BEEF-vdW run on tetragonal Co3Ti4W (110) surface in P4/mmm, slab thickness = 10.7 Å (remark: doubtful: it includes the strain energy of another functional's geometry) finished: surface energy γ = 2.2 J/m^2
OFR2 run on tetragonal PtRh3Y4 in P4/mmm, point defect Pd_{Pt}, on 1 of 4 sublattice sites finished: D(E) averaged from about 0.4 eV below to about 0.4 eV above E_F = 0.496 states/eV per atom
DFT (LDA) run on cubic BNi6Sc2 (111) surface in Fm-3m, slab thickness = 17.3 Å finished: D(E) averaged from about 0.2 eV below to about 0.2 eV above E_F = 0.499 states/eV per atom
DFT (PBEsol) run on monoclinic Cu2NiRh (010) surface in C2/m, slab thickness = 6.4 Å finished: vacuum work function = 4.7 eV
PET-OMat-S (machine-learned potential) run on cubic Ge6Ir7Y4 in Im-3m, neutral point defect Ge_{Ir} (4-fold site), 34-atom supercell, referenced to the pure elements finished: E_f = 1.1 eV
hybrid DFT (HSE06) run on monoclinic HgMg2Se3 (010) surface in Cc, slab thickness = 12.7 Å finished: EA = 4.1 eV
DFT (LDA) run on monoclinic Br2PtSe2 in C2/m, free-standing 2D crystal, layer count 1 (remark: doubtful: it includes the strain energy of another functional's geometry) finished: enthalpy of formation = -0.5 eV atom⁻¹
DFT (r2SCAN) run on orthorhombic ClH2LuO2 in Pnma, point defect N_{O} (site 2 of 2), x_N = 12.5% finished: total magnetization of the cell = 1 Bohr magnetons
r²SCAN+rVV10 run on trigonal AuIn2NiPd in P3m1 finished: enthalpy of formation = -0.3 eV atom⁻¹
DFT (r2SCAN) run on trigonal Cd2MgS3 in P-3m1 finished: mean atomic volume = 19 A^3/atom
DFT (r2SCAN) run on tetragonal AuGe5Y8 in I-4, point defect Ga_{Ge} (site 1 of 2), on 1 of 10 sublattice sites finished: D(E) averaged from about 0.4 eV below to about 0.4 eV above E_F = 0.545 states/eV per atom
DFT (r2SCAN) run on tetragonal BaCo2O5Y in P4/mmm, neutral point defect v_{Ba}, 36-atom supercell, referenced to the pure elements (remark: doubtful: two programs disagree under PBEsol) finished: E_f = 5.4 eV
DFT (PBEsol) run on orthorhombic Br4H2LiRb in I222 finished: polycrystalline shear wave velocity = 1.304 km s⁻¹, Θ_D (elastic) = 145.2 K
PET-OMat-S (machine-learned potential) run on tetragonal Pd12Ti3Zr in P4/mmm, neutral point defect v_{Pd} (site 4 of 5), 32-atom supercell, referenced to the pure elements finished: E_f = 2.2 eV
DFT (r2SCAN) run on tetragonal platinum(II) sulfide (PtS) in P42/m, point defect Ru_{Pt} (site 3 of 3), x_Ru = 6.25% finished: cell parameter a = 6.425 angstrom, lattice parameter c = 6.654 angstrom, average distance from the dopant site to its 4 nearest neighbors = 2.360 angstrom, relative change in mean atomic volume = -0.218 %
DFT (PBEsol) run on beta-bismuth tantalate, point defect Fe_{Ta} (site 1 of 2), on 1 of 4 sublattice sites (remark: doubtful: the cell isn't fully relaxed) finished: substitution energy E_sub = 7.1 eV